Computed values

LDA gives Cd1 Co1 Mn1 Ni1 in F-43m a net moment of 1.05 μB/atom.
Experimentally, unstrained Mg3 O8 V2 (Cmce) has an optical gap of 3.85 eV (fundamental absorption boundary, optical absorption). HSE06 gives Mg3 O8 V2 in Cmce (ε_biax = -1% in the (001) plane) a calculated smallest direct gap of 5.143 eV, an energy relative to the unstrained cell of 1.596 meV/atom and a mean in-plane stress, positive in tension of -2.366 GPa.